Simulation summary

GGA-PBEsol predicts that YbGaO3 (space group Pnma) (remark: doubtful: a missing or small moment may come from starting with too little spin, or none) has a calculated bandgap of 0.00 eV. SevenNet-0 (machine-learned potential) gives BaMgIn3 (space group I-4m2) (-1.5% uniaxial strain along [100]) an elastic strain energy of 0.605 meV per atom and a uniaxial tensile stress (negative in compression) of -0.406 GPa. BEEF-vdW gives La2Ir5PtCd (space group Cm) (at 5 GPa) an electronic density of states near the Fermi level (within about 0.2 eV) of 0.915 states/eV per atom. r2SCAN+D3(BJ) predicts that AlIn2Se3 (space group P1) (+3.6% uniaxial strain along [010]) has an elastic strain energy of 7.360 meV per atom and a uniaxial tensile stress (negative in compression) of 2.354 GPa.